Simulation summary

Fe₄Rh₅Zn(1 1 0) surface [P4/mmm], 8.4 Å thin film
functional: WC
average DOS within approximately ±0.2 eV of the Fermi level: 0.735 states/eV per atom
spin polarisation in the vicinity of the Fermi level: -43.99 %
largest atomic spin magnetic moment: 3.134 μB

PdAu, (100) film, about 9 Å thick ({0001} on the underlying hexagonal axes), with Hg for the outermost Au
functional: r2SCAN
remark: doubtful: the cells may differ in a second way, such as a distortion that only some of them made, so their differences needn't come from the stated change
average DOS within approximately ±0.2 eV of the Fermi level: 0.508 states/eV per atom

AlNbNi₂(112̄0) surface [P6₃/mmc], 10.0 Å thin film
functional: r2SCAN
average DOS within approximately ±0.2 eV of the Fermi level: 0.685 states/eV per atom

Te₄Ti, slab cut parallel to the (110) plane, ≈14 Å thick, Te → S substitution at the outermost Te sites
functional: LDA
remark: doubtful
average DOS within approximately ±0.2 eV of the Fermi level: 0.324 states/eV per atom

CuNi₃Y₂(101̄0) surface [P6₃/mmc], 8.8 Å thin film
functional: r²SCAN+rVV10
average DOS within approximately ±0.2 eV of the Fermi level: 0.684 states/eV per atom

NpAsTe [P4/nmm], (100) surface, 8.1 Å film
functional: PBEsol
average DOS within approximately ±0.2 eV of the Fermi level: 2.678 states/eV per atom
spin polarisation in the vicinity of the Fermi level: 89.92 %
largest atomic spin magnetic moment: 3.617 μB

CoSiV(0 0 1) surface [Pnma], 10.1 Å thin film
functional: BLYP
average DOS within approximately ±0.2 eV of the Fermi level: 1.072 states/eV per atom

Pd₄RhY₅ [P4/mmm]
functional: vdW-DF3-opt2
average DOS within approximately ±0.2 eV of the Fermi level: 0.616 states/eV per atom

La3Pd2CuAl3 [P-62m], (10-10) surface, 18.8 Å film
functional: HSE06
average DOS within approximately ±0.2 eV of the Fermi level: 0.527 states/eV per atom

RhRu, slab cut parallel to the (101̄1) plane, approximately 9 Å in thickness, {20-21}-oriented with respect to the parent hexagonal axes
functional: HISS
average DOS within approximately ±0.2 eV of the Fermi level: 0.769 states/eV per atom

Al₂Au₂U [Cmme]
functional: LDA
remark: not the ground state
average DOS within approximately ±0.2 eV of the Fermi level: 2.311 states/eV per atom
spin polarisation in the vicinity of the Fermi level: 77.83 %
largest atomic spin magnetic moment: 2.063 μB

TiCoAl4 [Amm2], (010) surface, 3.9 Å film
functional: LDA
average DOS within approximately ±0.2 eV of the Fermi level: 0.745 states/eV per atom